Calculated properties

| formula | space group | case | functional | remark | result |
|---|---|---|---|---|---|
| Fe4CoAl | P4/mmm, No. 123 | neutral Al-on-Fe antisite defect (14-fold site), cell size N_atoms = 24 | r2SCAN meta-GGA | - | mean radial shift ⟨Δr⟩ of the defect's first neighbours (negative if inward) 0.035 Å; largest host-atom relaxation distance 0.088 Å |
| SrCa2LaNi | P4/mmm, No. 123 | neutral Ca monovacancy, cell size N_atoms = 30 | r2SCAN meta-GGA | - | mean radial shift ⟨Δr⟩ of the defect's first neighbours (negative if inward) 0.078 Å; largest host-atom relaxation distance 3.552 Å |
| Hf5S5Se3Te2 | Cm, No. 8 | neutral S monovacancy (site 3 of 5), cell size N_atoms = 30 | r2SCAN+D3(BJ) | - | mean radial shift ⟨Δr⟩ of the defect's first neighbours (negative if inward) 0.327 Å; largest host-atom relaxation distance 0.383 Å |
| Sc5Ge2Te2 | Cmce, No. 64 | neutral Sc-on-Ge antisite defect, cell size N_atoms = 36 | r2SCAN meta-GGA | - | mean radial shift ⟨Δr⟩ of the defect's first neighbours (negative if inward) 0.056 Å; largest host-atom relaxation distance 0.177 Å |
| Zr2Cu2Zn | P4/mbm, No. 127 | neutral Zr monovacancy, cell size N_atoms = 30 | r2SCAN meta-GGA | - | mean radial shift ⟨Δr⟩ of the defect's first neighbours (negative if inward) -0.176 Å; largest host-atom relaxation distance 0.396 Å |
| Ba4PtPd2 | I-42d, No. 122 | neutral Pd monovacancy, cell size N_atoms = 28 | r2SCAN meta-GGA | - | mean radial shift ⟨Δr⟩ of the defect's first neighbours (negative if inward) 0.077 Å; largest host-atom relaxation distance 0.120 Å |
| LiAgBi2Se4 | P2/m | neutral Ag-on-Bi antisite (site 1 of 2), 32-atom cell | r2SCAN meta-GGA | - | mean radial shift ⟨Δr⟩ of the defect's first neighbours (negative if inward) -0.035 Å; largest host-atom relaxation distance 0.186 Å |
| Sc5Sn2Sb | I4/mcm | neutral Sb-on-Sc antisite (14-fold site), 32-atom cell | r2SCAN meta-GGA | - | mean radial shift ⟨Δr⟩ of the defect's first neighbours (negative if inward) 0.008 Å; largest host-atom relaxation distance 0.275 Å |
| Y3NiAl3 | P-1, No. 2 | neutral Al monovacancy (next to 2 Al and 3 Ni), cell size N_atoms = 28 | r2SCAN meta-GGA | - | mean radial shift ⟨Δr⟩ of the defect's first neighbours (negative if inward) 0.029 Å; largest host-atom relaxation distance 0.251 Å |
| RhPt | P4/nmm, No. 129 | neutral Pt monovacancy, cell size N_atoms = 32 | r2SCAN meta-GGA | - | mean radial shift ⟨Δr⟩ of the defect's first neighbours (negative if inward) -0.058 Å; largest host-atom relaxation distance 0.074 Å |
| Ba3Hf2VO9 | P-3m1, No. 164 | neutral Hf monovacancy, cell size N_atoms = 30 | r2SCAN meta-GGA | - | mean radial shift ⟨Δr⟩ of the defect's first neighbours (negative if inward) 0.173 Å; largest host-atom relaxation distance 0.216 Å |
| HfTi3C2 | P-3m1 | neutral C vacancy (next to 2 Hf and 4 Ti), 36-atom cell | r2SCAN meta-GGA | - | mean radial shift ⟨Δr⟩ of the defect's first neighbours (negative if inward) 0.056 Å; largest host-atom relaxation distance 0.108 Å |
| SrMg2Au4Al | R-3m | neutral Al-on-Au antisite (13-fold site), 32-atom cell | r2SCAN meta-GGA | - | mean radial shift ⟨Δr⟩ of the defect's first neighbours (negative if inward) -0.015 Å; largest host-atom relaxation distance 0.147 Å |
| HfZrN2 | P-6m2, No. 187 | neutral Zr monovacancy, cell size N_atoms = 48 | r2SCAN meta-GGA | - | mean radial shift ⟨Δr⟩ of the defect's first neighbours (negative if inward) 0.080 Å; largest host-atom relaxation distance 0.081 Å |
| InGa7Sb8 | Pmm2, No. 25 | neutral Sb monovacancy (site 2 of 6), cell size N_atoms = 32 | r2SCAN meta-GGA | - | mean radial shift ⟨Δr⟩ of the defect's first neighbours (negative if inward) -0.277 Å; largest host-atom relaxation distance 1.225 Å |
| Nb3Fe7CoAl | P3m1, No. 156 | neutral Fe monovacancy (next to 1 Co and 5 Fe), cell size N_atoms = 36 | r2SCAN meta-GGA | not the ground state | mean radial shift ⟨Δr⟩ of the defect's first neighbours (negative if inward) -0.102 Å; largest host-atom relaxation distance 0.168 Å |
| Ge2HfTiO6 | R3m, No. 160 | neutral O monovacancy (site 1 of 2), cell size N_atoms = 40 | r2SCAN meta-GGA | - | mean radial shift ⟨Δr⟩ of the defect's first neighbours (negative if inward) -0.085 Å; largest host-atom relaxation distance 0.847 Å |
| ScGeNbO6 | P4_2nm, No. 102 | neutral Ge monovacancy, cell size N_atoms = 36 | r2SCAN meta-GGA | - | mean radial shift ⟨Δr⟩ of the defect's first neighbours (negative if inward) 0.188 Å; largest host-atom relaxation distance 0.635 Å |
| TaMoCo4 | C2/m, No. 12 | neutral Co-on-Mo antisite defect, cell size N_atoms = 36 | r2SCAN meta-GGA | - | mean radial shift ⟨Δr⟩ of the defect's first neighbours (negative if inward) -0.022 Å; largest host-atom relaxation distance 0.060 Å |
| Sr3HfNb2O9 | P4/mmm, No. 123 | neutral Sr monovacancy (site 1 of 2), cell size N_atoms = 30 | r2SCAN meta-GGA | - | mean radial shift ⟨Δr⟩ of the defect's first neighbours (negative if inward) 0.085 Å; largest host-atom relaxation distance 0.221 Å |
| TaMnPt2 | P4/mmm, No. 123 | neutral Ta monovacancy, cell size N_atoms = 32 | r2SCAN meta-GGA | - | mean radial shift ⟨Δr⟩ of the defect's first neighbours (negative if inward) -0.029 Å; largest host-atom relaxation distance 0.087 Å |
| Mn2Pt9Pd | P4/mmm, No. 123 | neutral Pd monovacancy, cell size N_atoms = 48 | r2SCAN meta-GGA | - | mean radial shift ⟨Δr⟩ of the defect's first neighbours (negative if inward) -0.057 Å; largest host-atom relaxation distance 0.059 Å |
| KNiAu3C6N6 | P312, No. 149 | neutral C monovacancy, cell size N_atoms = 34 | r2SCAN meta-GGA | - | mean radial shift ⟨Δr⟩ of the defect's first neighbours (negative if inward) -0.161 Å; largest host-atom relaxation distance 1.030 Å |
| LaPdCuZn | R3m | neutral Cu vacancy, 32-atom cell | r2SCAN meta-GGA | - | mean radial shift ⟨Δr⟩ of the defect's first neighbours (negative if inward) -0.002 Å; largest host-atom relaxation distance 0.154 Å |
| TaSiC2 | P-4m2, No. 115 | neutral C monovacancy (next to 2 Si and 2 Ta), cell size N_atoms = 32 | r2SCAN meta-GGA | - | mean radial shift ⟨Δr⟩ of the defect's first neighbours (negative if inward) -0.154 Å; largest host-atom relaxation distance 0.242 Å |
| Mo4S5Se3 | P3m1, No. 156 | neutral Se monovacancy (site 3 of 3), cell size N_atoms = 36 | r2SCAN+D3(BJ) | doubtful: the result may have an error that comes from the set-up or the analysis | mean radial shift ⟨Δr⟩ of the defect's first neighbours (negative if inward) -0.032 Å |
| LiNi2P2 | I4/mmm, No. 139 | neutral P monovacancy, cell size N_atoms = 25 | r2SCAN meta-GGA | - | mean radial shift ⟨Δr⟩ of the defect's first neighbours (negative if inward) 0.048 Å; largest host-atom relaxation distance 0.135 Å |
| CsMg3CdAs3 | Pmm2 | neutral Mg vacancy (site 1 of 3), 32-atom cell | r2SCAN meta-GGA | - | mean radial shift ⟨Δr⟩ of the defect's first neighbours (negative if inward) 0.093 Å; largest host-atom relaxation distance 0.149 Å |
| Ga2Sn2Bi | I4/mmm, No. 139 | neutral Ga monovacancy, cell size N_atoms = 25 | r2SCAN meta-GGA | - | mean radial shift ⟨Δr⟩ of the defect's first neighbours (negative if inward) -0.266 Å; largest host-atom relaxation distance 0.924 Å |
| CaZnSi2N4 | I-4 | neutral Si vacancy (site 1 of 2), 40-atom cell | r2SCAN meta-GGA | - | mean radial shift ⟨Δr⟩ of the defect's first neighbours (negative if inward) -0.214 Å; largest host-atom relaxation distance 0.750 Å |
| In7AlP4As4 | Cmm2, No. 35 | neutral P monovacancy (next to 4 In), cell size N_atoms = 32 | r2SCAN meta-GGA | - | mean radial shift ⟨Δr⟩ of the defect's first neighbours (negative if inward) -0.144 Å; largest host-atom relaxation distance 0.786 Å |
| Fr2RbGaF6 | Fm-3m, No. 225 | neutral Rb-on-Fr antisite defect, cell size N_atoms = 30 | r2SCAN meta-GGA | - | mean radial shift ⟨Δr⟩ of the defect's first neighbours (negative if inward) -0.034 Å; largest host-atom relaxation distance 0.055 Å |